Formula & Symmetry & System & Functional & Remark & Result \\
\hline
YNi₂Al & P6₃/mmc & - & hybrid DFT (HSE06) & - & cell volume per atom 16.4 Å3/atom \\
Ta₂MoWC₃ & R3m & - & hybrid DFT (HSE06) & - & DOS within ~0.2 eV of E_F 0.392 states/eV per atom \\
ordered MnCd₀.₅Zn₀.₅O₂ & I4̄2m & - & PET-OMat-S (machine-learned potential) & not the ground state & elastic tensor component C44 41.63 GPa; Voigt-Reuss-Hill Poisson ratio ν_VRH 0.379; longitudinal wave velocity of the polycrystalline aggregate 5.297 km s⁻¹; aggregate shear-wave velocity V_S 2.337 km s⁻¹; elastic-constant Debye temperature T_D 323.4 K \\
LiSbO₂ & C2/c & - & MACE-MPA-0 (machine-learned potential) & - & formation energy per atom -1.75 eV atom⁻¹ \\
ordered MgS₀.₂₅Se₀.₅Te₀.₂₅ & R3m & - & TASK & - & harmonic mean of the directional hole effective masses 0.564 m₀ \\
Zn2OSe & P3m1 & at 1 GPa & hybrid DFT (HSE06) & without LO-TO splitting & highest-frequency Γ mode without LO–TO splitting 485 cm⁻¹ \\
LaHfAs₂ & R3̄m & - & DFT-PBEsol & - & B_0 100 GPa \\
BaB₂ZrS₃O₃ & P1 & - & r2SCAN+D3(BJ) & doubtful: it includes the strain energy of another functional's geometry & formation energy per atom -2.25 eV atom⁻¹ \\